First-principles data

1. trigonal LiY6Al3Se14 (space group P3): evGW0 from r²SCAN evGW0 direct band gap 3.52 eV